Simulation summary

Within rev-vdW-DF2, SiH3N(CH3)2 adsorbed on Si-terminated Mo3Si(110) precovered with 8.9 Cl per nm² (1.35 nm² cell) is found to have a length of the C–N bond in the adsorbed state of 1.45 Å, a length of the N–Si bond in the adsorbed state of 1.74 Å and a longest intra-adsorbate Si-H bond length of 1.50 Å.